First-principles data

Within r²SCAN, orthorhombic RhV (Cmmm, #65) is found to have a crystal density of 9.50 g/cm^3, a signed distance to the hull of all other phases (positive above) of -43 meV/atom, a cohesive energy of 5.48 eV/atom and a total DOS at the Fermi energy of 0.45 per eV per atom.
Mg2OsCu3 (R-3m) was studied in r²SCAN, where its crystal density equals 8.17 g/cm^3, its signed distance to the hull of all other phases (positive above) equals 197 meV/atom, its cohesive energy equals 3.78 eV/atom and its total DOS at the Fermi energy equals 0.61 per eV per atom.
Within r²SCAN, triclinic Ta3Sc11O24 (P1, #1) is found to have a crystal density of 5.47 g/cm^3, a signed distance to the hull of all other phases (positive above) of 5 meV/atom and a cohesive energy of 7.26 eV/atom.
rhombohedral InAc2Te (R-3m, #166) was studied in r2SCAN+rVV10, where its crystal density equals 7.48 g/cm^3, its signed distance to the hull of all other phases (positive above) equals 95 meV/atom, its cohesive energy equals 4.32 eV/atom and its total DOS at the Fermi energy equals 0.49 per eV per atom.
Within r²SCAN, rhombohedral Ni6HfSi4 (R-3m, #166) is found to have a crystal density of 8.26 g/cm^3, a signed distance to the hull of all other phases (positive above) of 98 meV/atom, a cohesive energy of 5.36 eV/atom and a total DOS at the Fermi energy of 0.70 per eV per atom.
6H-Ir2InBa3O9 was studied in r²SCAN, where its crystal density equals 8.30 g/cm^3, its signed distance to the hull of all other phases (positive above) equals -3 meV/atom, its cohesive energy equals 5.20 eV/atom and its total DOS at the Fermi energy equals 0.25 per eV per atom.
orthorhombic CdPd2Ca2 (Immm, #71) was studied in r²SCAN, where its crystal density equals 5.95 g/cm^3, its signed distance to the hull of all other phases (positive above) equals -22 meV/atom, its cohesive energy equals 3.36 eV/atom and its total DOS at the Fermi energy equals 0.40 per eV per atom.
Hg3CdSe4 (I-42m) was studied in r2SCAN+rVV10, where its crystal density equals 7.41 g/cm^3, its signed distance to the hull of all other phases (positive above) equals 22 meV/atom and its cohesive energy equals 2.13 eV/atom.
Within r²SCAN, rhombohedral MoZn9Mg17O27 (R3m, #160) is found to have a crystal density of 4.92 g/cm^3, a signed distance to the hull of all other phases (positive above) of 96 meV/atom and a cohesive energy of 4.69 eV/atom.
Chevrel phase Mo6InSe8 was studied in r²SCAN, where its crystal density equals 6.74 g/cm^3, its signed distance to the hull of all other phases (positive above) equals 32 meV/atom, its cohesive energy equals 4.34 eV/atom and its total DOS at the Fermi energy equals 0.63 per eV per atom.
brannerite-type MgV2O6 (C2/m) was studied in r2SCAN+rVV10, where its crystal density equals 3.76 g/cm^3, its signed distance to the hull of all other phases (positive above) equals -8 meV/atom and its cohesive energy equals 5.90 eV/atom.
Within r2SCAN+rVV10, orthorhombic LiI·H2O (Pmma, #51) is found to have a crystal density of 3.32 g/cm^3, a signed distance to the hull of all other phases (positive above) of -5 meV/atom and a cohesive energy of 3.34 eV/atom. Measurements on LiI(H2O) (phase not stated) find a density of 3.13 g/cm³.
orthorhombic Mn5GeSi2 (Amm2, #38) was studied in r2SCAN+rVV10, where its crystal density equals 6.48 g/cm^3, its signed distance to the hull of all other phases (positive above) equals 8 meV/atom, its cohesive energy equals 4.21 eV/atom and its total DOS at the Fermi energy equals 0.33 per eV per atom.
Within r²SCAN, tetragonal FeCd6O8 (I4/mmm, #139) is found to have a crystal density of 7.14 g/cm^3, a signed distance to the hull of all other phases (positive above) of 32 meV/atom and a cohesive energy of 3.51 eV/atom.
Ta4Nb3V (P4/mmm) was studied in r²SCAN, where its crystal density equals 12.43 g/cm^3, its signed distance to the hull of all other phases (positive above) equals 39 meV/atom, its cohesive energy equals 6.97 eV/atom and its total DOS at the Fermi energy equals 1.04 per eV per atom.
orthorhombic SnTi2PbO6 (Amm2, #38) was studied in r²SCAN, where its crystal density equals 6.40 g/cm^3, its signed distance to the hull of all other phases (positive above) equals 46 meV/atom and its cohesive energy equals 5.76 eV/atom.
Within r²SCAN, orthorhombic InRhNiLa (Pmma, #51) is found to have a crystal density of 8.46 g/cm^3, a signed distance to the hull of all other phases (positive above) of 30 meV/atom and a total DOS at the Fermi energy of 0.67 per eV per atom.
Within r²SCAN, triclinic Bi4CaO8 (P-1, #2) is found to have a crystal density of 7.50 g/cm^3, a signed distance to the hull of all other phases (positive above) of 115 meV/atom and a cohesive energy of 4.02 eV/atom.
Within r²SCAN, orthorhombic AlPtY (Pnma, #62) is found to have a crystal density of 8.78 g/cm^3, a signed distance to the hull of all other phases (positive above) of -71 meV/atom, a cohesive energy of 5.71 eV/atom and a total DOS at the Fermi energy of 0.48 per eV per atom.
triclinic TeSe (P1, #1) was studied in r²SCAN, where its crystal density equals 5.30 g/cm^3, its signed distance to the hull of all other phases (positive above) equals 1 meV/atom and its cohesive energy equals 2.41 eV/atom.
tetragonal TiAg2Tl2S4 (I-42m, #121) was studied in r2SCAN+rVV10, where its crystal density equals 5.20 g/cm^3, its signed distance to the hull of all other phases (positive above) equals 61 meV/atom and its cohesive energy equals 3.80 eV/atom.
La2Cu7Ga3 (P2/m) was studied in r²SCAN, where its crystal density equals 7.89 g/cm^3, its signed distance to the hull of all other phases (positive above) equals 15 meV/atom, its cohesive energy equals 3.97 eV/atom and its total DOS at the Fermi energy equals 0.43 per eV per atom.
monoclinic VMn2O5 (C2/c, #15) was studied in r2SCAN+U, where its crystal density equals 4.06 g/cm^3 and its signed distance to the hull of all other phases (positive above) equals 35 meV/atom.
Within r²SCAN, hexagonal AlCu5 (P-62m, #189) is found to have a crystal density of 8.05 g/cm^3, a signed distance to the hull of all other phases (positive above) of -1 meV/atom, a cohesive energy of 3.98 eV/atom and a total DOS at the Fermi energy of 0.27 per eV per atom.
Within r²SCAN, hexagonal NiBa2Si3 (P-62m, #189) is found to have a crystal density of 4.73 g/cm^3, a signed distance to the hull of all other phases (positive above) of 2 meV/atom, a cohesive energy of 4.34 eV/atom and a total DOS at the Fermi energy of 0.43 per eV per atom.
Within r2SCAN+rVV10, carlinite (Tl2S) is found to have a crystal density of 8.46 g/cm^3, a signed distance to the hull of all other phases (positive above) of -85 meV/atom and a cohesive energy of 3.01 eV/atom. As measured, Tl2S (R3) has a density of 8.39 g/cm³ (carlinite). As measured, Tl2S (R-3) has a cohesive energy of 2.52 eV per atom (heats of formation).
Within DFT-LDA, TaGa3 (I4/mmm) is found to have a crystal density of 10.82 g/cm^3, a signed distance to the hull of all other phases (positive above) of -1 meV/atom and a total DOS at the Fermi energy of 0.18 per eV per atom.
Fe5Ni3 (Cmmm) was studied in r²SCAN, where its crystal density equals 8.30 g/cm^3, its signed distance to the hull of all other phases (positive above) equals 44 meV/atom, its cohesive energy equals 4.69 eV/atom and its total DOS at the Fermi energy equals 0.55 per eV per atom.
Ba8MgHf12O32 (P1) (no spin) was studied in r²SCAN, where its crystal density equals 7.24 g/cm^3 and its cohesive energy equals 6.95 eV/atom.
Within r2SCAN+rVV10, rhombohedral BeZn3S4 (R3m, #160) is found to have a crystal density of 3.82 g/cm^3, a signed distance to the hull of all other phases (positive above) of 36 meV/atom and a cohesive energy of 3.66 eV/atom.
Within r²SCAN, monoclinic Cd2Si2As3P (C2, #5) is found to have a crystal density of 4.80 g/cm^3 and a signed distance to the hull of all other phases (positive above) of 3 meV/atom.
GeF2 (P212121) was studied in r2SCAN+rVV10, where its crystal density equals 4.04 g/cm^3, its signed distance to the hull of all other phases (positive above) equals 21 meV/atom and its cohesive energy equals 4.12 eV/atom. Experiment gives it a density of 3.64 g/cm³ (orthorhombic, 298 K) and a cohesive energy of 4.19 eV per atom (heats of formation).